DFT results

Formula  Space group  System  Theory  Minimum direct gap from r²SCAN-based G₀W₀ [eV]  Difference between the direct and fundamental band gaps (G0W0 from r2SCAN) [eV]  experimental value
triclinic BF6HgLi  P1  start: r²SCAN  G0W0@r²SCAN  9.39  0.25  -
orthorhombic CrO3  Ama2  -  G0W0@r²SCAN  4.31  0.08  band gap = 2.0 eV
wulfenite (MoO4Pb)  -  start: r²SCAN  G0W0@r²SCAN  4.29  0.12  -
3R-ZrCl2  R3m  start: r²SCAN  G0W0@r²SCAN  2.03  0.58  -
HfPtSi  F-43m  -  G0W0@r²SCAN  2.66  1.08  -
ThH2Br2  P-3m1  start: r²SCAN  G0W0@r²SCAN  4.28  0.16  -
triclinic F7PSr  P-1  start: r²SCAN  G0W0@r²SCAN  11.96  0.00  -
wolframite-type ScTaO4  P2/c  -  G0W0@r²SCAN  6.36  0.00  -